With r2SCAN+rVV10, we obtain for MoCl5 adsorbed on a full inhibitor layer of (tert-butyl)(dimethylamino)dimethylsilane (bound by SiMe2(tBu)(NMe2) + H* → SiC6H15* + C2H7N; 2.1 per nm²), less one molecule per cell, on a-SiO<sub>2</sub> with a surface OH coverage of 4.1 per nm² (1.45 nm² supercell) (remark: not checked against measurements; one patch of a glass that a learned potential made; the slab has a lower form) a molecular adsorption energy (negative if bound) of -0.78 eV.